Computed values

* NaO$_2$Tb (I4$_1$/amd, #141): HSE06 (remark: 4f levels left out) computed direct gap E$_g$^dir 5.77 eV
* CaCoSi (P4/nmm, #129): r2SCAN+rVV10 E$_{form}$ -0.47 eV atom⁻¹